[r²SCAN+rVV10 on rev-vdW-DF2 geometries] bare (111)-oriented aluminum surface, ordered monolayer of the phosphonic acid C10H6F17O3P (R-PO(OH)2 → RPO3H* + ½ H2, R = 1H,1H,2H,2H-perfluorodecyl), 2.42 molecules per nm², 1 per cell (remark: not checked against measurements): substrate workfunction (WF) before SAM deposition = 4.18 eV
[optB88-vdW on rev-vdW-DF2 geometries] bare (111)-oriented rhodium surface, ordered monolayer of the phosphonic acid C11H25O3P (R-PO(OH)2 → RPO3H* + ½ H2, R = undecyl), 4.6 molecules per nm², 2 per cell (remark: not checked against measurements; noisy by about 0.05 eV): substrate workfunction (WF) before SAM deposition = 5.47 eV
[optB88-vdW on rev-vdW-DF2 geometries] bare (111)-oriented platinum surface, ordered monolayer of the sulfonic acid C10H5F17O3S (R-SO3H → RSO3* + ½ H2, R = 1H,1H,2H,2H-perfluorodecyl), 3.75 molecules per nm², 1 per cell (remark: not checked against measurements; noisy by about 0.05 eV): substrate workfunction (WF) before SAM deposition = 6.00 eV
[optB88-vdW on rev-vdW-DF2 geometries] bare (111)-oriented iridium surface, ordered monolayer of the amine C6H7N (R-NH2 → RNH2*, R = phenyl), 5.24 molecules per nm², 2 per cell (remark: not checked against measurements; noisy by about 0.05 eV): substrate workfunction (WF) before SAM deposition = 5.78 eV
[rev-vdW-DF2] unfunctionalized RuO2(110), ordered monolayer of the amine C4H11N (R-NH2 → RNH2*, R = butyl), 3.4 molecules per nm², 2 per cell (remark: not checked against measurements; r2SCAN+rVV10's magnetism here may be an artefact): substrate workfunction (WF) before SAM deposition = 5.68 eV